Simulation summary

1. Ca3AgGa2 (space group Cmmm): DFT-r2SCAN interband ε2 (0.5 eV) 35, interband ε2 (0.75 eV) 28, interband ε2 (1 eV) 19, interband ε2 (1.25 eV) 14, interband ε2 (1.5 eV) 11, interband ε2 (2 eV) 8.1
2. cubic TiPtCuIn (space group F-43m): DFT-r2SCAN interband ε2 (3 eV) 13, interband ε2 (5 eV) 15
3. orthorhombic Sr2Pd5Cu5 (space group Pmmm): DFT-r2SCAN interband ε2 (3 eV) 10, interband ε2 (5 eV) 4.5
4. orthorhombic YCuGa2 (space group Cmcm): DFT-r2SCAN interband ε2 (3 eV) 11, interband ε2 (5 eV) 8.9
5. tetragonal SrRhAuGa2 (space group P4/nmm): DFT-r2SCAN interband ε2 (3 eV) 8.9, interband ε2 (5 eV) 7.3
6. Y2Co2Ag (space group P4/mbm): DFT-r2SCAN interband ε2 (0.5 eV) 70, interband ε2 (0.75 eV) 47, interband ε2 (1 eV) 36, interband ε2 (1.25 eV) 27, interband ε2 (1.5 eV) 24, interband ε2 (2 eV) 16
7. Ca3LaGa4 (space group P4/mmm): DFT-r2SCAN interband ε2 (0.5 eV) 33, interband ε2 (0.75 eV) 27, interband ε2 (1 eV) 19, interband ε2 (1.25 eV) 19, interband ε2 (1.5 eV) 21, interband ε2 (2 eV) 19
8. rhombohedral Ti8C3ON4 (space group R-3m): DFT-r2SCAN interband ε2 (0.5 eV) 64, interband ε2 (0.75 eV) 46, interband ε2 (1 eV) 27, interband ε2 (1.25 eV) 12, interband ε2 (1.5 eV) 9.6, interband ε2 (2 eV) 5.9
9. hexagonal NbPtGa (space group P63/mmc): DFT-r2SCAN interband ε2 (3 eV) 13, interband ε2 (5 eV) 12
10. orthorhombic BaCaSn3 (space group Cmcm): DFT-r2SCAN interband ε2 (0.5 eV) 16, interband ε2 (0.75 eV) 20, interband ε2 (1 eV) 20, interband ε2 (1.25 eV) 16, interband ε2 (1.5 eV) 18, interband ε2 (2 eV) 13
11. MoMn4Zn (space group F-43m): DFT-r2SCAN interband ε2 (3 eV) 21, interband ε2 (5 eV) 10
12. trigonal AgAuF (space group P3m1): DFT-r2SCAN interband ε2 (0.5 eV) 0.00, interband ε2 (0.75 eV) 0.00, interband ε2 (1 eV) 0.00, interband ε2 (1.25 eV) 0.03, interband ε2 (1.5 eV) 1.4, interband ε2 (2 eV) 6.0
13. orthorhombic Sc3AlB4 (space group Pmmm): DFT-r2SCAN interband ε2 (3 eV) 12, interband ε2 (5 eV) 8.8
14. BaCaPt2Sn2 (space group P-3m1): DFT-r2SCAN interband ε2 (3 eV) 6.6, interband ε2 (5 eV) 6.6
15. monoclinic CaAu3Si2 (space group C2/m): DFT-r2SCAN interband ε2 (3 eV) 10, interband ε2 (5 eV) 7.6
16. rhombohedral Ba2Mg15In2 (space group R-3m): DFT-r2SCAN interband ε2 (0.5 eV) 105, interband ε2 (0.75 eV) 60, interband ε2 (1 eV) 63, interband ε2 (1.25 eV) 56, interband ε2 (1.5 eV) 50, interband ε2 (2 eV) 20
17. TiPd4Au4 (space group I4/mmm): DFT-r2SCAN interband ε2 (0.5 eV) 65, interband ε2 (0.75 eV) 46, interband ε2 (1 eV) 36, interband ε2 (1.25 eV) 48, interband ε2 (1.5 eV) 47, interband ε2 (2 eV) 28
18. cubic Sr4CaB3N6 (space group Im-3m): DFT-r2SCAN interband ε2 (0.5 eV) 13, interband ε2 (0.75 eV) 4.3, interband ε2 (1 eV) 1.2, interband ε2 (1.25 eV) 1.4, interband ε2 (1.5 eV) 0.79, interband ε2 (2 eV) 0.23
19. orthorhombic Sc3NSe (space group Cmcm): DFT-r2SCAN interband ε2 (3 eV) 6.3, interband ε2 (5 eV) 7.3
20. ZrGa2Al3 (space group C2/c): DFT-r2SCAN interband ε2 (3 eV) 28, interband ε2 (5 eV) 9.4
21. tetragonal Sr2CaAl (space group P4/mmm): DFT-r2SCAN interband ε2 (3 eV) 5.0, interband ε2 (5 eV) 3.1
22. TiTaRh6 (space group P4/mmm): DFT-r2SCAN interband ε2 (3 eV) 41, interband ε2 (5 eV) 8.2
23. monoclinic CuTeSe4 (space group P2/c): r²SCAN+rVV10 interband ε2 (3 eV) 10, interband ε2 (5 eV) 5.5
24. hexagonal Sc2Zn3Al (space group P63/mmc): DFT-r2SCAN interband ε2 (0.5 eV) 87, interband ε2 (0.75 eV) 58, interband ε2 (1 eV) 32, interband ε2 (1.25 eV) 29, interband ε2 (1.5 eV) 22, interband ε2 (2 eV) 16
25. TlMnSeF2 (space group P4/mmm): DFT-r2SCAN interband ε2 (0.5 eV) 0.26, interband ε2 (0.75 eV) 0.69, interband ε2 (1 eV) 1.1, interband ε2 (1.25 eV) 0.37, interband ε2 (1.5 eV) 0.24, interband ε2 (2 eV) 5.2
26. monoclinic MgPd3Au (space group C2/c): DFT-r2SCAN interband ε2 (0.5 eV) 53, interband ε2 (0.75 eV) 36, interband ε2 (1 eV) 33, interband ε2 (1.25 eV) 28, interband ε2 (1.5 eV) 24, interband ε2 (2 eV) 18
27. orthorhombic NiRu3Al4 (space group Pmmm): DFT-r2SCAN interband ε2 (0.5 eV) 55, interband ε2 (0.75 eV) 36, interband ε2 (1 eV) 16, interband ε2 (1.25 eV) 10, interband ε2 (1.5 eV) 10, interband ε2 (2 eV) 12
28. BaAg6P2 (space group P4/mmm): DFT-r2SCAN interband ε2 (3 eV) 8.5, interband ε2 (5 eV) 5.3
29. tetragonal Sr2AgAu3Zn4 (space group P-4m2): DFT-r2SCAN interband ε2 (0.5 eV) 81, interband ε2 (0.75 eV) 56, interband ε2 (1 eV) 32, interband ε2 (1.25 eV) 30, interband ε2 (1.5 eV) 22, interband ε2 (2 eV) 13
30. cubic La12Ni6Ag (space group Im-3): DFT-r2SCAN interband ε2 (3 eV) 12, interband ε2 (5 eV) 5.5
31. monoclinic RaLaCl4 (space group C2/c): r²SCAN+rVV10 interband ε2 (3 eV) 0.62, interband ε2 (5 eV) 0.16
32. tetragonal Mo2FeGaN (space group P4/mmm): DFT-r2SCAN interband ε2 (0.5 eV) 76, interband ε2 (0.75 eV) 46, interband ε2 (1 eV) 29, interband ε2 (1.25 eV) 26, interband ε2 (1.5 eV) 29, interband ε2 (2 eV) 28